DFT results

NiRu2 in C2/c by GGA-PBEsol → lowest Γ-point phonon frequency excluding acoustic modes (imaginary reported as negative) 145.8 1/cm, total EPC strength λ 0.397, average distance an electron travels between collisions at 300 K 4.217 nm